DFT results

formula; symmetry; functional; result; measured
LiPaPd2As2; P-3m1; r2SCAN shifted to the HSE06 gap; "long-wavelength index of refraction 5.03; optical permittivity ε_opt 25.3; real refractive index (589 nm) 4.77; birefringence Δn at long wavelengths 0.078; optical birefringence at 589 nm 0.864; E_onset (direct absorption, α = 1/μm) 1.03 eV"; -
RbICl6; C2/c; r2SCAN shifted to the HSE06 gap + SOC; "long-wavelength index of refraction 2.27; optical permittivity ε_opt 5.16; real refractive index (589 nm) 2.55; birefringence Δn at long wavelengths 0.045; optical birefringence at 589 nm 0.077; E_onset (direct absorption, α = 1/μm) 2.73 eV"; -
C6H4BO2Cl; C2/c; r2SCAN+rVV10 shifted to the HSE06 gap; "long-wavelength index of refraction 1.77; optical permittivity ε_opt 3.12; real refractive index (589 nm) 1.81; birefringence Δn at long wavelengths 0.419; optical birefringence at 589 nm 0.466; Abbe number Vd 25"; -
Sr6Bi3Sb; P21/c; r2SCAN shifted to the HSE06 gap + SOC; "long-wavelength index of refraction 3.10; optical permittivity ε_opt 9.63; real refractive index (589 nm) 3.43; birefringence Δn at long wavelengths 0.083; optical birefringence at 589 nm 0.317; E_onset (direct absorption, α = 1/μm) 0.60 eV"; -
In2(CN2)3; R-3c; r2SCAN shifted to the HSE06 gap; "long-wavelength index of refraction 1.97; optical permittivity ε_opt 3.88; real refractive index (589 nm) 2.03; birefringence Δn at long wavelengths 0.652; optical birefringence at 589 nm 0.721; Abbe number Vd 22"; -
RbUSbO6; Imma; r2SCAN shifted to the HSE06 gap; "long-wavelength index of refraction 1.90; optical permittivity ε_opt 3.62; real refractive index (589 nm) 1.95; birefringence Δn at long wavelengths 0.022; optical birefringence at 589 nm 0.032; Abbe number Vd 23"; -
CuAuF4; P-1; r2SCAN shifted to the HSE06 gap; "long-wavelength index of refraction 1.90; optical permittivity ε_opt 3.62; real refractive index (589 nm) 2.04; birefringence Δn at long wavelengths 0.336; optical birefringence at 589 nm 0.453; Abbe number Vd 6.1"; -
Na2HgSe2; I4/mmm; r2SCAN+rVV10 shifted to the HSE06 gap; "long-wavelength index of refraction 2.14; optical permittivity ε_opt 4.59; real refractive index (589 nm) 2.30; birefringence Δn at long wavelengths 0.667; optical birefringence at 589 nm 0.790; E_onset (direct absorption, α = 1/μm) 2.53 eV"; -
AuPSe; Pca21; r2SCAN+rVV10 shifted to the HSE06 gap; "long-wavelength index of refraction 3.91; optical permittivity ε_opt 15.3; real refractive index (589 nm) 5.21; birefringence Δn at long wavelengths 1.234; optical birefringence at 589 nm 2.653; E_onset (direct absorption, α = 1/μm) 1.15 eV"; -
Rb2HfO2(OH)2; C2/m; r2SCAN shifted to the HSE06 gap; "long-wavelength index of refraction 1.71; optical permittivity ε_opt 2.94; real refractive index (589 nm) 1.74; birefringence Δn at long wavelengths 0.104; optical birefringence at 589 nm 0.110; Abbe number Vd 49"; -
Sr2Ni3F10; C2/m; r2SCAN+U shifted to the HSE06 gap; "long-wavelength index of refraction 1.54; optical permittivity ε_opt 2.38; real refractive index (589 nm) 1.55; birefringence Δn at long wavelengths 0.006; optical birefringence at 589 nm 0.006; Abbe number Vd 77"; -
Sr2NiH5; I4mm; r2SCAN shifted to the HSE06 gap; "long-wavelength index of refraction 2.58; optical permittivity ε_opt 6.65; real refractive index (589 nm) 2.16; birefringence Δn at long wavelengths 0.209; optical birefringence at 589 nm 1.386; E_onset (direct absorption, α = 1/μm) 0.96 eV"; -
NaClF2; P63/mmc; r2SCAN shifted to the HSE06 gap; "long-wavelength index of refraction 1.56; optical permittivity ε_opt 2.43; real refractive index (589 nm) 1.58; birefringence Δn at long wavelengths 0.491; optical birefringence at 589 nm 0.528; Abbe number Vd 38"; -
BaTe2; C2/c; r2SCAN+rVV10 shifted to the HSE06 gap; "long-wavelength index of refraction 3.42; optical permittivity ε_opt 11.7; birefringence Δn at long wavelengths 2.240; optical birefringence at 589 nm 0.595; E_onset (direct absorption, α = 1/μm) 1.21 eV; calculated absorption onset relative to the band gap 0.23 eV"; -
AcPuO5; Immm; r2SCAN shifted to the HSE06 gap; "long-wavelength index of refraction 2.14; optical permittivity ε_opt 4.60; real refractive index (589 nm) 2.26; birefringence Δn at long wavelengths 0.060; optical birefringence at 589 nm 0.143; Abbe number Vd 11"; -
AgReO4; I41/a; r2SCAN shifted to the HSE06 gap; "long-wavelength index of refraction 2.18; optical permittivity ε_opt 4.73; real refractive index (589 nm) 2.26; birefringence Δn at long wavelengths 0.034; optical birefringence at 589 nm 0.045; Abbe number Vd 19"; -
FrMnAlF6; Imma; r2SCAN+U shifted to the HSE06 gap; "long-wavelength index of refraction 1.49; optical permittivity ε_opt 2.21; real refractive index (589 nm) 1.50; birefringence Δn at long wavelengths 0.004; optical birefringence at 589 nm 0.004; Abbe number Vd 89"; -
K2SrBe2F8; R-3m; r2SCAN shifted to the HSE06 gap; "long-wavelength index of refraction 1.42; optical permittivity ε_opt 2.00; real refractive index (589 nm) 1.42; birefringence Δn at long wavelengths 0.008; optical birefringence at 589 nm 0.008; Abbe number Vd 130"; -
Ba2Mg2MnF10; C2/m; r2SCAN+U shifted to the HSE06 gap; "long-wavelength index of refraction 1.50; optical permittivity ε_opt 2.24; real refractive index (589 nm) 1.51; birefringence Δn at long wavelengths 0.007; optical birefringence at 589 nm 0.008; Abbe number Vd 93"; -
HfSnTe3; Pnma; r2SCAN+rVV10 shifted to the HSE06 gap; "long-wavelength index of refraction 3.56; optical permittivity ε_opt 12.7; real refractive index (589 nm) 4.28; birefringence Δn at long wavelengths 0.362; optical birefringence at 589 nm 1.040; E_onset (direct absorption, α = 1/μm) 0.96 eV"; -
NaAgGaCl5; C2/c; r2SCAN+rVV10 shifted to the HSE06 gap; "long-wavelength index of refraction 1.71; optical permittivity ε_opt 2.93; real refractive index (589 nm) 1.74; birefringence Δn at long wavelengths 0.056; optical birefringence at 589 nm 0.061; Abbe number Vd 39"; -
CsNpO4; P4/mmm; r2SCAN shifted to the HSE06 gap + SOC; "long-wavelength index of refraction 2.13; optical permittivity ε_opt 4.52; real refractive index (589 nm) 2.32; birefringence Δn at long wavelengths 0.193; optical birefringence at 589 nm 0.389; E_onset (direct absorption, α = 1/μm) 2.41 eV"; -
AmCl4; P-1; r2SCAN+rVV10 shifted to the HSE06 gap; "long-wavelength index of refraction 1.90; optical permittivity ε_opt 3.60; real refractive index (589 nm) 1.97; birefringence Δn at long wavelengths 0.335; optical birefringence at 589 nm 0.396; E_onset (direct absorption, α = 1/μm) 2.76 eV"; -
cubic perovskite TlMnCl3; -; r2SCAN+U+rVV10 shifted to the HSE06 gap; "long-wavelength index of refraction 1.97; optical permittivity ε_opt 3.87; real refractive index (589 nm) 2.01; Abbe number Vd 29; E_onset (direct absorption, α = 1/μm) 5.21 eV; calculated absorption onset relative to the band gap 0.28 eV"; refractive index 1.9459 (G0, cubic perovskite, at 577 nm, 337 K)